Calculated properties

r²SCAN predicts that Si: silicon with 1 B added and 2 Si removed, structure 0d16e6 has a ΔE vs. initial structure of -3.51 eV.